Calculated properties

compound, space group, case, method, remark, result
alpha-aluminum oxide, R-3c, "Zn-Y pair (Zn_Al–Y_Al), in its lowest form at each charge", HSE06 hybrid DFT, the supercell may bias an open shell's anisotropy; not checked against measurements, "biaxial strain coefficient of the formation energy, (001) plane, tensile strain positive, charge state q = 0 -548 meV/%; rate of change of the formation energy with uniaxial-stress tensile strain along [100], q = 0, lowest value over orientations -230 meV/%; rate of change of the formation energy with uniaxial-stress tensile strain along [100], q = 0, highest value over orientations -166 meV/%"
monoclinic ZrO2, P21/c, "La on Zr's site next to Nb on Zr's site, in its lowest form at each charge", HSE06 hybrid DFT, the pair may not be bound; the supercell may bias an open shell's anisotropy; not checked against measurements, "strain derivative of the defect formation energy, dE_f/dε, for biaxial tension in the (001) plane, q = -2, EF at the VBM -332 meV/%; rate of change of formation energy with axial tensile strain, stress applied along [100] only, charge -2, electron chemical potential at the valence band maximum -153 meV/%"
rutile tin dioxide, -, "substitutional Ni impurity at the Sn site (Ni_Sn), in its lowest form at each charge", r2SCAN meta-GGA, the supercell may bias an open shell's anisotropy; not checked against measurements, "strain derivative of the defect formation energy, dE_f/dε, for biaxial tension in the (001) plane, q = -2, EF at the VBM -31 meV/%; rate of change of formation energy with axial tensile strain, stress applied along [100] only, charge -2, electron chemical potential at the valence band maximum -6 meV/%"
monoclinic hafnia, -, "In-C pair (In_Hf–C_O), in its lowest form at each charge", r2SCAN meta-GGA, the supercell may bias an open shell's anisotropy; not checked against measurements, "biaxial strain coefficient of the formation energy, (001) plane, tensile strain positive, charge state q = 0 -103 meV/%; ∂E_form/∂ε for [100] uniaxial loading with free lateral relaxation, tensile strain positive, charge 0 -77 meV/%"
quartz (silica), P3_221, "Sn-P pair (Sn_Si–P_Si), in its lowest form at each charge", r2SCAN meta-GGA, the supercell may bias an open shell's anisotropy; not checked against measurements, "biaxial strain coefficient of the formation energy, (001) plane, tensile strain positive, charge state q = 0 -39 meV/%; rate of change of the formation energy with uniaxial-stress tensile strain along [100], q = 0, lowest value over orientations -45 meV/%; rate of change of the formation energy with uniaxial-stress tensile strain along [100], q = 0, highest value over orientations 19 meV/%"
hexagonal lanthana, P-3m1, "N-Al pair (N_O–Al_La), in its lowest form at each charge", r2SCAN meta-GGA, the supercell may bias an open shell's anisotropy; not checked against measurements, "strain derivative of the defect formation energy, dE_f/dε, for biaxial tension in the (001) plane, q = +4, EF at the VBM 41 meV/%; dE_f/dε for uniaxial stress ∥ [100] (ε > 0 in tension, q = +4, EF = E_VBM, min. over orientations) -17 meV/%; maximum strain derivative of the defect formation energy over orientations, uniaxial tension along [100], charge state +4, Fermi level at the VBM 32 meV/%"
MgO, Fm-3m, "Ni on Mg's site, in its lowest form at each charge", HSE06 hybrid DFT, the supercell may bias an open shell's anisotropy; not checked against measurements, "minimum dE_f/dε over defect orientations for biaxial tensile strain in the (001) plane, q = +1, EF at the VBM 6 meV/%; biaxial strain coefficient of the defect formation energy ((001) plane, tensile positive), highest value over all orientations, charge state +1, Fermi energy at the valence-band edge 71 meV/%; dE_f/dε for uniaxial stress ∥ [110] (ε > 0 in tension, q = +1, EF = E_VBM, min. over orientations) 3 meV/%; maximum strain derivative of the defect formation energy over orientations, uniaxial tension along [110], charge state +1, Fermi level at the VBM 34 meV/%"
HfSiO4, I41/amd, "N on O's site next to Ti on Hf's site, in its lowest form at each charge", DD-r²SCAN, the supercell may bias an open shell's anisotropy; not checked against measurements, "biaxial strain coefficient of the formation energy, (001) plane, tensile strain positive, charge state q = 0 132 meV/%; rate of change of the formation energy with uniaxial-stress tensile strain along [100], q = 0, lowest value over orientations 45 meV/%; rate of change of the formation energy with uniaxial-stress tensile strain along [100], q = 0, highest value over orientations 81 meV/%"
cubic Y2O3, Ia-3, "Al on Y's site next to Zr on Y's site, in its lowest form at each charge", r2SCAN meta-GGA, "the supercell may bias an open shell's anisotropy; unreliable, as a carrier is only weakly bound; not checked against measurements", "min. slope of formation energy vs. (001) biaxial tensile strain across orientational variants of the defect, charge 0 60 meV/%; maximum dE_f/dε over defect orientations for biaxial tensile strain in the (001) plane, charge state 0 208 meV/%; rate of change of the formation energy with uniaxial-stress tensile strain along [110], q = 0, lowest value over orientations -23 meV/%; rate of change of the formation energy with uniaxial-stress tensile strain along [110], q = 0, highest value over orientations 127 meV/%"
rhombohedral LAO, R-3c, "Sr-Hf pair (Sr_La–Hf_Al), in its lowest form at each charge", DD-r²SCAN, "rough, as the host's stress is far from linear; the supercell may bias an open shell's anisotropy; not checked against measurements", "strain derivative of the defect formation energy, dE_f/dε, for biaxial tension in the (001) plane, q = +2, EF at the VBM -388 meV/%; dE_f/dε for uniaxial stress ∥ [100] (ε > 0 in tension, q = +2, EF = E_VBM, min. over orientations) -141 meV/%; maximum strain derivative of the defect formation energy over orientations, uniaxial tension along [100], charge state +2, Fermi level at the VBM -65 meV/%"
α-calcium fluoride, -, "fluorine divacancy (Vac_F–Vac_F), in its lowest form at each charge", HSE06 hybrid DFT, the supercell may bias an open shell's anisotropy; not checked against measurements, "minimum dE_f/dε over defect orientations for biaxial tensile strain in the (001) plane, q = -1, EF at the VBM -83 meV/%; biaxial strain coefficient of the defect formation energy ((001) plane, tensile positive), highest value over all orientations, charge state -1, Fermi energy at the valence-band edge -70 meV/%; dE_f/dε for uniaxial stress ∥ [110] (ε > 0 in tension, q = -1, EF = E_VBM, min. over orientations) -30 meV/%; maximum strain derivative of the defect formation energy over orientations, uniaxial tension along [110], charge state -1, Fermi level at the VBM -12 meV/%"
rutile germania, -, "substitutional Au impurity at the Ge site (Au_Ge), in its lowest form at each charge", HSE06 hybrid DFT, the supercell may bias an open shell's anisotropy; not checked against measurements, "biaxial strain coefficient of the formation energy, (001) plane, tensile strain positive, charge state q = 0 -202 meV/%; ∂E_form/∂ε for [100] uniaxial loading with free lateral relaxation, tensile strain positive, charge 0 -55 meV/%"